Calculated properties

Formula  Symmetry  Functional  Result
Cl9 Cs2 Sb2 Tl1  P-3m1  r2SCAN+rVV10  in-plane (ab) hole effective mass 2.0 m₀; c-axis hole mass mh,c 0.56 m₀
LiAgCaCl4  Imma  r²SCAN  c-axis hole mass mh,c 2.2 m₀; hole mass along the a-axis 4.1 m₀; hole effective mass along the b axis 4.5 m₀